DFT-PBEsol run on copper dialuminide [I4/mcm], random distribution of Cl on the Al sublattice, 2.9 per 100 lattice sites, or 4% of the Al sites (remark: many defects may have changed form on relaxing) finished: typical nearest-neighbor distance d(Cl–Cl) = 5.47 Å, typical interatomic distance from chlorine to the closest copper atom = 2.76 Å, typical interatomic distance from chlorine to the closest aluminum atom = 2.41 Å, typical nearest-neighbor distance d(Cu–Cu) = 2.42 Å, typical interatomic distance from copper to the closest aluminum atom = 2.51 Å, typical nearest-neighbor distance d(Al–Al) = 2.71 Å